DFT results

Crystal	Space group	Functional	Result
Ga3Ni7Zn2	Fmmm	r²SCAN	ρλ product along the least favorable axis 19.2 ×10⁻¹⁶ Ω m²
Sc4ZrPt5	P4/mmm	r²SCAN	ρλ product along the least favorable axis 11.0 ×10⁻¹⁶ Ω m²
HfNbSc14	Amm2	r²SCAN	ρλ product along the least favorable axis 38.2 ×10⁻¹⁶ Ω m²; current spin polarisation P 27 %
Sc2Y5	C2/c	r²SCAN	ρλ product along the least favorable axis 31.4 ×10⁻¹⁶ Ω m²; current spin polarisation P 19 %
PRh3Sr3	C2/m	r²SCAN	ρλ product along the least favorable axis 42.9 ×10⁻¹⁶ Ω m²
Cu5PdSi2	Immm	r²SCAN	ρλ product along the least favorable axis 11.5 ×10⁻¹⁶ Ω m²
CuGaIn	P42/mmc	r²SCAN	ρλ product along the least favorable axis 9.34 ×10⁻¹⁶ Ω m²
Ta2WMn	Pmma	r²SCAN	ρλ product along the least favorable axis 13.3 ×10⁻¹⁶ Ω m²